DFT results

Task: estimate the HSE06 hybrid DFT result for SnPd2Ca (space group R-3m, #166).
Answer: elastic stiffness constant C13 22.69 GPa, elastic stiffness constant C33 41.88 GPa, elastic stiffness constant C44 22.29 GPa, Poisson's ratio (Voigt–Reuss–Hill average) 0.256, polycrystalline longitudinal elastic wave velocity v_l 3.590 km s⁻¹ and transverse sound velocity v_t of the polycrystalline aggregate 2.056 km s⁻¹

Task: estimate the DFT (PBEsol) result for WCd2MgO6 (space group R3, #146).
Answer: elastic stiffness constant C13 86.08 GPa, elastic stiffness constant C33 161.9 GPa, elastic stiffness constant C44 65.41 GPa, Poisson's ratio (Voigt–Reuss–Hill average) 0.293, polycrystalline longitudinal elastic wave velocity v_l 5.402 km s⁻¹ and transverse sound velocity v_t of the polycrystalline aggregate 2.923 km s⁻¹

Task: estimate the HSE06 hybrid DFT result for Cu2MgSr (space group R-3m, #166).
Answer: elastic stiffness constant C13 16.43 GPa, elastic stiffness constant C33 50.89 GPa, elastic stiffness constant C44 13.53 GPa, Poisson's ratio (Voigt–Reuss–Hill average) 0.303, polycrystalline longitudinal elastic wave velocity v_l 3.758 km s⁻¹ and transverse sound velocity v_t of the polycrystalline aggregate 1.999 km s⁻¹

Q: What does HSEsol give for ZnRh2Ti (space group P4/mmm, #123)?
A: The elastic stiffness constant C13 is 144.0 GPa, the elastic stiffness constant C33 is 343.1 GPa, the elastic stiffness constant C44 is 96.53 GPa, the Poisson's ratio (Voigt–Reuss–Hill average) is 0.301, the polycrystalline longitudinal elastic wave velocity v_l is 6.033 km s⁻¹ and the transverse sound velocity v_t of the polycrystalline aggregate is 3.217 km s⁻¹.

Task: estimate the HISS result for NbRu2Cu (space group P4/mmm).
Answer: elastic stiffness constant C13 254.1 GPa, elastic stiffness constant C33 331.2 GPa, elastic stiffness constant C44 186.9 GPa, Poisson's ratio (Voigt–Reuss–Hill average) 0.318, polycrystalline longitudinal elastic wave velocity v_l 6.207 km s⁻¹ and transverse sound velocity v_t of the polycrystalline aggregate 3.210 km s⁻¹

Task: estimate the DFT (PBEsol) result for MgHfGa2 (space group P4/mmm).
Answer: elastic stiffness constant C13 62.93 GPa, elastic stiffness constant C33 183.5 GPa, elastic stiffness constant C44 62.85 GPa, polarization-averaged intraband plasma energy 5.805 eV, in-plane Drude plasma frequency 5.658 eV and Drude plasma energy ħω_p along the c axis 6.088 eV

Task: estimate the DFT (PBEsol) result for NbRhAl2 (space group P4/mmm).
Answer: elastic stiffness constant C13 137.8 GPa, elastic stiffness constant C33 228.7 GPa, elastic stiffness constant C44 127.2 GPa, Poisson's ratio (Voigt–Reuss–Hill average) 0.286, polycrystalline longitudinal elastic wave velocity v_l 6.469 km s⁻¹ and transverse sound velocity v_t of the polycrystalline aggregate 3.540 km s⁻¹

Task: estimate the DFT (PBEsol) result for AuRb3Cl2 (space group I4/mmm, #139).
Answer: elastic stiffness constant C13 4.36 GPa, elastic stiffness constant C33 34.49 GPa, elastic stiffness constant C44 4.21 GPa, Poisson's ratio (Voigt–Reuss–Hill average) 0.288, polycrystalline longitudinal elastic wave velocity v_l 2.455 km s⁻¹ and transverse sound velocity v_t of the polycrystalline aggregate 1.338 km s⁻¹

Task: estimate the PBEsol+D4 result for RbIBr2 (space group R-3m, #166).
Answer: elastic stiffness constant C13 6.51 GPa, elastic stiffness constant C33 25.72 GPa, elastic stiffness constant C44 6.67 GPa, Poisson's ratio (Voigt–Reuss–Hill average) 0.316, polycrystalline longitudinal elastic wave velocity v_l 2.141 km s⁻¹ and transverse sound velocity v_t of the polycrystalline aggregate 1.109 km s⁻¹

Task: estimate the DFT (PBEsol) result for NiAs-type SnIr (space group P63/mmc, #194).
Answer: elastic stiffness constant C13 140.5 GPa, elastic stiffness constant C33 312.3 GPa, elastic stiffness constant C44 108.7 GPa, Poisson's ratio (Voigt–Reuss–Hill average) 0.347, polycrystalline longitudinal elastic wave velocity v_l 4.347 km s⁻¹ and transverse sound velocity v_t of the polycrystalline aggregate 2.105 km s⁻¹

Task: estimate the DFT (PBEsol) result for NiRuV (space group P-6m2, #187).
Answer: elastic stiffness constant C13 197.5 GPa, elastic stiffness constant C33 401.7 GPa, elastic stiffness constant C44 54.56 GPa, Poisson's ratio (Voigt–Reuss–Hill average) 0.350, polycrystalline longitudinal elastic wave velocity v_l 6.299 km s⁻¹ and transverse sound velocity v_t of the polycrystalline aggregate 3.028 km s⁻¹

Task: estimate the HISS result for TaK2FrO4 (space group I-42m, #121).
Answer: elastic stiffness constant C13 25.62 GPa, elastic stiffness constant C33 30.90 GPa, elastic stiffness constant C44 12.40 GPa, Poisson's ratio (Voigt–Reuss–Hill average) 0.340, polycrystalline longitudinal elastic wave velocity v_l 3.025 km s⁻¹ and transverse sound velocity v_t of the polycrystalline aggregate 1.489 km s⁻¹

Q: What does DFT (PBEsol) give for Al2InScN4 (space group P-4m2, #115)?
A: The elastic stiffness constant C13 is 141.6 GPa, the elastic stiffness constant C33 is 217.7 GPa, the elastic stiffness constant C44 is 88.57 GPa, the Poisson's ratio (Voigt–Reuss–Hill average) is 0.323, the polycrystalline longitudinal elastic wave velocity v_l is 7.600 km s⁻¹ and the transverse sound velocity v_t of the polycrystalline aggregate is 3.890 km s⁻¹.

Task: estimate the DFT-LDA result for Ga2Sr3O6 (space group I4/mmm, #139).
Answer: elastic stiffness constant C13 72.06 GPa, elastic stiffness constant C33 235.6 GPa, elastic stiffness constant C44 63.01 GPa and Poisson's ratio (Voigt–Reuss–Hill average) 0.300

Q: What does DFT (PBEsol) give for SrIrCuZn (space group R3m)?
A: The elastic stiffness constant C13 is 18.89 GPa, the elastic stiffness constant C33 is 104.8 GPa, the elastic stiffness constant C44 is 13.17 GPa, the Poisson's ratio (Voigt–Reuss–Hill average) is 0.316, the polycrystalline longitudinal elastic wave velocity v_l is 3.700 km s⁻¹ and the transverse sound velocity v_t of the polycrystalline aggregate is 1.921 km s⁻¹.

Task: estimate the DFT (PBEsol) result for IrNaS2 (space group P-3m1, #164).
Answer: elastic stiffness constant C13 40.57 GPa, elastic stiffness constant C33 96.14 GPa, elastic stiffness constant C44 26.99 GPa, Poisson's ratio (Voigt–Reuss–Hill average) 0.279, polycrystalline longitudinal elastic wave velocity v_l 4.498 km s⁻¹ and transverse sound velocity v_t of the polycrystalline aggregate 2.490 km s⁻¹

Task: estimate the DFT (PBEsol) result for YSbO3 (space group R3m, #160).
Answer: elastic stiffness constant C13 42.75 GPa, elastic stiffness constant C33 66.46 GPa, elastic stiffness constant C44 19.20 GPa, Poisson's ratio (Voigt–Reuss–Hill average) 0.345, polycrystalline longitudinal elastic wave velocity v_l 4.554 km s⁻¹ and transverse sound velocity v_t of the polycrystalline aggregate 2.216 km s⁻¹

Q: What does DFT (PBEsol) give for LiSnGaF6 (space group P312)?
A: The elastic stiffness constant C13 is 49.30 GPa, the elastic stiffness constant C33 is 87.06 GPa, the elastic stiffness constant C44 is 32.50 GPa, the Poisson's ratio (Voigt–Reuss–Hill average) is 0.336, the polycrystalline longitudinal elastic wave velocity v_l is 4.640 km s⁻¹ and the transverse sound velocity v_t of the polycrystalline aggregate is 2.306 km s⁻¹.

Q: What does DFT (PBEsol) give for PdNbS2 (space group P-6m2, #187)?
A: The elastic stiffness constant C13 is 81.99 GPa, the elastic stiffness constant C33 is 468.9 GPa, the elastic stiffness constant C44 is 25.03 GPa, the polarization-averaged intraband plasma energy is 3.325 eV, the in-plane Drude plasma frequency is 3.517 eV and the Drude plasma energy ħω_p along the c axis is 2.903 eV.

Q: What does DFT (PBEsol) give for NbNaS3 (space group R-3, #148)?
A: The elastic stiffness constant C13 is 15.02 GPa, the elastic stiffness constant C33 is 34.22 GPa, the elastic stiffness constant C44 is 10.54 GPa, the Poisson's ratio (Voigt–Reuss–Hill average) is 0.312, the polycrystalline longitudinal elastic wave velocity v_l is 4.095 km s⁻¹ and the transverse sound velocity v_t of the polycrystalline aggregate is 2.138 km s⁻¹.

Q: What does DFT (PBEsol) give for HgCd3Mg2S6 (space group P3m1, #156)?
A: The elastic stiffness constant C13 is 42.04 GPa, the elastic stiffness constant C33 is 92.47 GPa, the elastic stiffness constant C44 is 14.97 GPa, the Poisson's ratio (Voigt–Reuss–Hill average) is 0.368, the polycrystalline longitudinal elastic wave velocity v_l is 4.298 km s⁻¹ and the transverse sound velocity v_t of the polycrystalline aggregate is 1.964 km s⁻¹.

Task: estimate the HSE06 hybrid DFT result for Ga2NiV (space group P4/mmm, #123).
Answer: elastic stiffness constant C13 146.7 GPa, elastic stiffness constant C33 209.0 GPa, elastic stiffness constant C44 108.2 GPa, Poisson's ratio (Voigt–Reuss–Hill average) 0.308, polycrystalline longitudinal elastic wave velocity v_l 5.779 km s⁻¹ and transverse sound velocity v_t of the polycrystalline aggregate 3.041 km s⁻¹

Q: What does rVV10 give for HfSn2S6 (space group R-3)?
A: The elastic stiffness constant C13 is 14.46 GPa, the elastic stiffness constant C33 is 33.31 GPa, the elastic stiffness constant C44 is 8.88 GPa and the Poisson's ratio (Voigt–Reuss–Hill average) is 0.272.

Task: estimate the DFT (PBEsol) result for AcRbS2 (space group P63/mmc, #194).
Answer: elastic stiffness constant C13 20.34 GPa, elastic stiffness constant C33 54.09 GPa, elastic stiffness constant C44 16.78 GPa, Poisson's ratio (Voigt–Reuss–Hill average) 0.270, polycrystalline longitudinal elastic wave velocity v_l 3.579 km s⁻¹ and transverse sound velocity v_t of the polycrystalline aggregate 2.009 km s⁻¹

Q: What does DFT (PBEsol) give for NbPt3 (space group P4/mmm)?
A: The elastic stiffness constant C13 is 203.8 GPa, the elastic stiffness constant C33 is 410.8 GPa, the elastic stiffness constant C44 is 114.1 GPa, the Poisson's ratio (Voigt–Reuss–Hill average) is 0.328, the polycrystalline longitudinal elastic wave velocity v_l is 4.697 km s⁻¹ and the transverse sound velocity v_t of the polycrystalline aggregate is 2.377 km s⁻¹.

Task: estimate the DFT (PBEsol) result for MoAlN2 (space group P3m1).
Answer: elastic stiffness constant C13 168.7 GPa, elastic stiffness constant C33 519.7 GPa, elastic stiffness constant C44 60.00 GPa, polarization-averaged intraband plasma energy 3.609 eV, in-plane Drude plasma frequency 3.573 eV and Drude plasma energy ħω_p along the c axis 3.680 eV

Task: estimate the r2SCAN meta-GGA result for AgAlTe2 (space group P-4m2).
Answer: elastic stiffness constant C13 39.81 GPa, elastic stiffness constant C33 65.20 GPa, elastic stiffness constant C44 21.49 GPa, Poisson's ratio (Voigt–Reuss–Hill average) 0.342, polycrystalline longitudinal elastic wave velocity v_l 3.656 km s⁻¹ and transverse sound velocity v_t of the polycrystalline aggregate 1.790 km s⁻¹

Task: estimate the DFT (PBEsol) result for Li5PS (space group P4/mmm, #123).
Answer: elastic stiffness constant C13 26.56 GPa, elastic stiffness constant C33 73.34 GPa, elastic stiffness constant C44 49.97 GPa, Poisson's ratio (Voigt–Reuss–Hill average) 0.159, polycrystalline longitudinal elastic wave velocity v_l 7.560 km s⁻¹ and transverse sound velocity v_t of the polycrystalline aggregate 4.816 km s⁻¹

Task: estimate the HISS result for Al2ZnV (space group I-4m2, #119).
Answer: elastic stiffness constant C13 55.40 GPa, elastic stiffness constant C33 259.0 GPa, elastic stiffness constant C44 93.55 GPa, Poisson's ratio (Voigt–Reuss–Hill average) 0.253, polycrystalline longitudinal elastic wave velocity v_l 6.838 km s⁻¹ and transverse sound velocity v_t of the polycrystalline aggregate 3.933 km s⁻¹

Q: What does HSE06 hybrid DFT give for ZnIr3 (space group P4/mmm, #123)?
A: The elastic stiffness constant C13 is 198.4 GPa, the elastic stiffness constant C33 is 370.4 GPa, the elastic stiffness constant C44 is 134.5 GPa, the Poisson's ratio (Voigt–Reuss–Hill average) is 0.277, the polycrystalline longitudinal elastic wave velocity v_l is 4.988 km s⁻¹ and the transverse sound velocity v_t of the polycrystalline aggregate is 2.769 km s⁻¹.

Task: estimate the rVV10 result for PbMgS2 (space group P63mc, #186).
Answer: elastic stiffness constant C13 24.26 GPa, elastic stiffness constant C33 86.00 GPa, elastic stiffness constant C44 7.81 GPa, Poisson's ratio (Voigt–Reuss–Hill average) 0.362, polycrystalline longitudinal elastic wave velocity v_l 3.572 km s⁻¹ and transverse sound velocity v_t of the polycrystalline aggregate 1.661 km s⁻¹

Q: What does DFT (PBEsol) give for PdCaH6 (space group R-3m, #166)?
A: The elastic stiffness constant C13 is 22.34 GPa, the elastic stiffness constant C33 is 79.87 GPa, the elastic stiffness constant C44 is 25.59 GPa, the Poisson's ratio (Voigt–Reuss–Hill average) is 0.226, the polycrystalline longitudinal elastic wave velocity v_l is 4.793 km s⁻¹ and the transverse sound velocity v_t of the polycrystalline aggregate is 2.852 km s⁻¹.